{"formula": "4H-SiC", "sg": "P63mc", "case": "vanadium (V, which isn't a vacancy) on Si's site, on the quasi-cubic site of Si, net spin 1 μB at charge 0 and 2 μB at charge -1", "xc": "HISS + one-dimensional multiphonon theory with HSE06 coupling", "remark": "other routes probably dominate; such values missed their lab check badly, and real capture can be far faster", "direct multiphonon electron capture cross-section at room temperature, charge state 0 [cm²]": 3.9e-22, "direct multiphonon hole capture cross-section at room temperature, charge state -1 [cm²]": 5.3e-22}
{"formula": "layered hexagonal GaN doped with 33.3 cat% In, held flat", "case": "epitaxially strained to the (0001) plane of the wurtzite phase at +3% biaxial strain, single Ga₃₂In₁₆N₄₈ SQS", "xc": "r²SCAN+rVV10", "V per cation [Å3]": 24.62, "c/a ratio": 1.454, "average in-plane normal stress, (σ1 + σ2)/2, tension positive [GPa]": -4.4}
{"formula": "gaseous MgCp2(NCMe)", "case": "NCMe: acetonitrile", "xc": "PBE0-D3(BJ)", "dipole moment [D]": 7.91, "energy of the highest occupied molecular orbital [eV]": -5.47, "theoretical HOMO-LUMO separation [eV]": 4.68, "vibrational zero-point energy [kJ/mol]": 560.7, "standard absolute molar entropy, 298 K [J/(mol K)]": 526, "harmonic frequency of the strongest IR band [cm^-1]": 781}
{"formula": "Mn at the coherent Cu(111)/bilayer h-BN interface", "case": "1 solute per 0.66 nm², 1:1 surface unit cell match, twist angle 0°, BN strain 0.7% and 0.7%", "xc": "RPBE+D4", "remark": "not checked against measurements; an idealized interface, with no sites tried inside the BN", "energy change on moving the solute from a substitutional site in bulk Cu to the most stable segregation site [eV]": -0.11}
{"formula": "In-Ga-Zn oxide (amorphous, 1:1:2 metal atomic ratio)", "case": "O atom (bonded to 1 Ga and 3 Zn; 3.28 Å from the defect) at an O vacancy holding one H (charge +1; as H on metal; the missing O was bonded to 1 In, 1 Ga and 2 Zn; nearest metals Zn at 1.9 Å, Ga at 1.9 Å, In at 2.2 Å, Zn at 2.4 Å and In at 3.4 Å)", "xc": "r²SCAN", "remark": "not checked against measurements; a learned potential made the glass; without the cell's charged background, about 0.2 eV higher per unit of positive charge; with the core hole its sign may differ", "initial-state O 1s core-level binding energy shift relative to the O average in the defect-free film [eV]": 0.43, "ΔEB(O 1s, initial state) with respect to the same site in the defect-free cell [eV]": 0.25}
{"formula": "bare Mo(110)", "case": "tricarbonyl(trimethylenemethane)ruthenium adsorbed on a full inhibitor layer of acetic acid (bound by AcOH → C2H3O* + O* + ½ H2; 3.9 per nm²), 1.54 nm² cell, gas at 10 Pa", "xc": "transition-state theory on rev-vdW-DF2//r²SCAN+rVV10", "remark": "not checked against measurements; the inhibitors move aside, over an unknown barrier; with estimated vibrations", "log10(equilibrium coverage) of the molecularly adsorbed species at 250 °C, as a fraction of sites and with reactions neglected": -10.7}
{"formula": "short-circuited Mo(110)/Hf₀.₅Zr₀.₅O₂(001)/Mo(110) capacitor with a polar Pca2_1 film", "case": "8 cation planes thick, ordered alloy, bcc Mo strained to fit the film, abrupt single-domain model, polarization counted from cubic fluorite, with 1/2 O added for each outermost cation at its top interface, polarized toward the top interface, planes counted from the interface that the polarization points away from", "xc": "r²SCAN+rVV10", "remark": "not checked against measurements", "out-of-plane polar displacement of cations relative to anions in cation layer 2 [Å]": 0.27, "out-of-plane polar displacement of cations relative to anions in cation layer 3 [Å]": 0.29, "out-of-plane polar displacement of cations relative to anions in cation layer 4 [Å]": 0.29, "out-of-plane polar displacement of cations relative to anions in cation layer 5 [Å]": 0.29, "out-of-plane polar displacement of cations relative to anions in cation layer 6 [Å]": 0.29, "out-of-plane polar displacement of cations relative to anions in cation layer 7 [Å]": 0.29}
{"formula": "reaction NH2NH* → NH2* + NH* on β-Mo2N(001)", "xc": "non-spin-polarized r²SCAN+rVV10//rev-vdW-DF2", "remark": "the same calculation in rev-vdW-DF2 missed its lab check; these minima needn't be the lowest", "activation barrier of the forward step, referenced to the local minimum just before the saddle point [eV]": 0.666, "transition-state energy relative to the local minimum just after it on the reaction path [eV]": 1.849}